Pb₂SbCl (P4/mmm)
functional: AM05+SOC
remark: doubtful
mean Fermi velocity: 5.016 10⁵ m/s

Ta₂O₅ (I4/mmm)
functional: DFT-PBEsol
energy relative to the Pmmn structure: 149.8 meV/atom

ordered MgSe₀.₈Te₀.₂ (I-4m2)
functional: DFT-PBE
mean electron mass: 0.19 electron masses

wurtzite-derived ZnSiN₂, +2.4% biaxial strain in the (010) plane
functional: DFT-r2SCAN
energy relative to the unstrained cell: 15.39 meV/atom
mean in-plane stress, positive in tension: 9.982 GPa

CuCo₃ (P4/mmm)
functional: DFT-PBE
volume: 11.3 Å³ per atom

RbAg3O2 (P-3m1)
functional: DFT (LDA)
remark: doubtful: it includes the strain energy of another functional's geometry
energy of formation: -0.38 eV per atom

Li2O (Pn-3m)
functional: PBE+D3
computed band gap: 2.86 eV
expt.: Li2O (Fm-3m): band gap 8.0 eV (single crystal)

L10 FePt (P4/mmm), -1.6% biaxial strain in the (001) plane
functional: MEAM (force field)
energy relative to the unstrained cell: 4.989 meV/atom
mean in-plane stress, positive in tension: -3.948 GPa

ordered Mo₀.₇₅W₀.₂₅Se₂ (Pmm2), +0.75% biaxial strain in the (010) plane
functional: r2SCAN+rVV10
hole mass (harmonic mean over directions): 0.804 m_e

Cs₂SrV₄O₁₂ (P4/mmm), at 6 GPa
functional: DFT-PBEsol
change in volume: -8.518 %

YAlO₃ (R32)
functional: PBE+rVV10L
computed band gap: 4.05 eV

Pt₆GaAs (P4/mmm)
functional: PET-OMAD-S (machine-learned potential)
shear modulus (Hill average): 51.05 GPa
Young's modulus (Hill average): 142.1 GPa
elastic constant C11: 269.2 GPa
elastic constant C12: 196.8 GPa
elastic constant C13: 187.9 GPa
elastic constant C33: 276.8 GPa

ordered In₀.₇₅Ga₀.₂₅N (Pm), +2.4% shear strain between [010] and [100]
functional: DFT-r2SCAN
computed band gap: 0.33 eV

CoCuAl (I4mm)
functional: DFT (LDA)
remark: doubtful
density of states within about 0.2 eV of the Fermi level: 0.462 states/eV per atom

Ba2ZrPbO6 (P4/mmm), +2% uniaxial strain along [001], other dimensions held
functional: SevenNet-0 (machine-learned potential)
energy relative to the unstrained cell: 4.268 meV/atom
uniaxial stress, positive in tension: 4.131 GPa

wurtzite SiGe (P63mc)
functional: GFN1-xTB (tight binding)
energy relative to the I-4m2 structure: -410.6 meV/atom

MgFeO₃ (R-3), -1% biaxial strain in the (0001) plane
functional: DFT-PBE
lattice constant a: 4.904 Å
lattice constant c: 13.85 Å
density: 4.426 g/cm³
mean distance to the nearest neighbour: 1.909 Å
shortest distance from Fe to its first shell of neighbours: 1.883 Å
longest distance from Fe to its first shell of neighbours: 1.894 Å

ordered AlAs₀.₅Sb₀.₅ (R3m), +2% biaxial strain in the (11-20) plane
functional: GW (G0W0@PBE)
computed smallest direct gap: 0.871 eV

SrSiN₂ (P4/nmm)
functional: optB88-vdW
remark: without LO-TO splitting
top optical phonon: 904 cm⁻¹

ordered PbS₀.₅Se₀.₂₅Te₀.₂₅ (P2/m), -1% biaxial strain in the (001) plane
functional: DFT-HSE06
computed band gap: 0.43 eV

KNaSeO₄ (P-3m1)
functional: HSE06@PBE
computed band gap: 5.64 eV

ordered SnS₀.₇₅Se₀.₂₅ (Imm2), -2% uniaxial strain along [100]
functional: rev-vdW-DF2
volume: 24.6 Å³ per atom

cubic SrTiO₃
functional: DFT-HSE06
computed smallest direct gap: 3.562 eV
expt.: smallest direct gap 3.75 eV (cubic perovskite)

ordered In₀.₅Ga₀.₅N (Pmn2₁), +1% uniaxial strain along [010]
functional: DFT-PBE
longest distance from Ga to its first shell of neighbours: 2.025 Å
mean transverse strain: -0.288 %